r²SCAN run on CaCuO2 in P4/mmm, (100) plane strained biaxially by +2% finished: average volume per atom = 12.0 Å^3/atom
GGA-PBEsol run on CuPd in Pm-3m, same cell size and shape as BePd (remark: doubtful) finished: average DOS within approximately ±0.2 eV of the Fermi level = 0.645 states/eV per atom
LDA run on BaMg2Sb2 in P-3m1, on the lattice of BaMg2Bi2 finished: directional harmonic mean hole mass ⟨1/m_h*⟩⁻¹ = 0.213 m0
GGA-PBEsol run on CaCdC2O6 in R-3 finished: calculated E_g (direct) = 4.347 eV
GGA-PBEsol run on WGeC2 in P3m1 finished: average volume per atom = 12.4 Å^3/atom
PET-MAD-S 1.6 (machine-learned potential) run on rock-salt YSe in Fm-3m, +2% biaxial strain in the (001) plane finished: total energy per atom referenced to zero strain = 11.61 meV/atom, ⟨σ_∥⟩ (tension positive) = 3.777 GPa
r²SCAN run on TaWSi4 in P4/mmm finished: heat of formation = -0.35 eV/atom
GGA-PBEsol run on AuGa2 in Fm-3m (remark: without LO-TO splitting) finished: top zone-centre optical mode = 150 1/cm
GGA-PBEsol run on NaNbO2 in P63/mmc finished: bulk modulus B = 159 GPa
GGA-PBE run on rock-salt NaCl in Fm-3m finished: aggregate compressional wave velocity V_P = 4.523 km s⁻¹, v_t (polycrystal) = 2.612 km s⁻¹, Debye temperature (elastic) = 303.3 K; vs measured: longitudinal speed of sound = 4.5 km/s (halite, isotropic polycrystalline average), transverse speed of sound = 2630 m/s, or 2.63 km/s (halite), Debye temperature = 308 K (calorimetric)
GGA-PBEsol run on AgCuSn2 in Pmm2 finished: lowest ω_opt(Γ) (< 0 if imaginary) = 35.99 1/cm
GGA-PBEsol run on PdCuSn2 in P-3m1 finished: Debye temperature (elastic) = 249.0 K
HSE run on GeSi3 in P-4m2 finished: calculated E_g (direct) = 1.270 eV
GGA-PBEsol run on SrPd2Ge2 in I4/mmm, same cell size and shape as CaPd2Ge2 finished: calculated VBM–CBM gap = 0.00 eV; vs measured: unstrained SrPd2Ge2 (ThCr2Si2 type, I4/mmm): band gap = 0 eV (a metal, no gap)
WC run on YScAlN3 in P3m1 (remark: doubtful: the gap is so narrow that the bands may be inverted) finished: directional harmonic mean hole mass ⟨1/m_h*⟩⁻¹ = 0.427 m0
GGA-PBEsol run on Ta3AlC in Pm-3m finished: ρ_calc = 12.56 g/cc, average distance from each atom to its closest neighbor = 2.303 Å, cell length a = 4.253 Å, average nearest-neighbor distance at the 2-coordinate Ta site = 2.127 Å